Calculated properties

compound & space group & functional & average nearest-neighbor distance at the 5-coordinate Cr site [Å] \\
\hline
Cr2Ti3O8 & C2/m & r2SCAN & 2.004 \\